Crystal  Symmetry  System  Method  Remark  Result
MgRh2Zn2  -  (100) film, about 14 Å thick (on the ordered crystal's own axes), with In for the outermost Zn  vdW-DF-cx  -  density of states within about 0.2 eV of the Fermi level 0.393 states/eV per atom
Zr3ScN4  Pm-3m, #221  -  DFT-PBEsol  -  volume 12 Å³ per atom
GaIn4AsSb4(100) surface  I-4m2, #119  9.0 Å film  vdW-DF-cx  doubtful: it includes the strain energy of another functional's geometry  surface energy 0.5 J/m²
NiMnF6  R-3, #148  -  AM05  -  theoretical widest gap near the Fermi level 0.663 eV; theoretical gap between filled and empty levels 0.663 eV